First-principles data

formula  system  theory  remark  passivation reaction energy (negative if exothermic) exchanging atoms with orthorhombic S8 and H2 molecules (Fermi level at mid-gap of Si0.75Ge0.25) [eV]  passivation reaction energy (negative if exothermic) from H2S, releasing 1/2 H2, Fermi level at mid-gap of Si0.75Ge0.25 [eV]
SiO2 on Si0.75Ge0.25(001) with the in-plane lattice parameter of the Si0.75Ge0.25 fixed to that of Si  Si dangling bond (backed by two Si and one Ge, a model of the Pb1 centre) with added SH near the interface, depth in Si0.75Ge0.25 = 1.0 Å, relative to interface 1  HSE06  one site in one model; the site was built around H, so may be tight; a lower structure may be missing; the passivant also bonds to other atoms; its depth differs with its charge; not checked against measurements  -0.89  -0.47